Calculated properties

According to r²SCAN on r²SCAN+rVV10 geometries, intact adsorbed Y(MeCp)3 on α-cristobalite SiO<sub>2</sub>(101) with 4.9 Q³ silanols/nm² (adsorbed at an areal density of 0.61/nm²) has a vacuum level (VL) shift due to the adsorbate, referenced to the adsorbate-free surface of -0.22 eV.
According to DFT-r2SCAN, an O atom (bonded to 3 In and 1 Zn; 2.76 Å from the defect) at an O vacancy holding one H (charge +1; as H on metal; the missing O was bonded to 1 In and 3 Zn; nearest metals Zn at 1.7 Å, Zn at 1.9 Å, In at 2.2 Å, Zn at 2.5 Å and Ga at 3.6 Å) in amorphous InGaZnO_x (In/Ga/Zn molar ratio 1/1/4) (remark: such values missed their lab check; a learned potential made the glass) has a ¹⁷O quadrupolar coupling constant C_Q of -2.85 MHz and an asymmetry parameter of the nuclear quadrupole interaction of 0.82.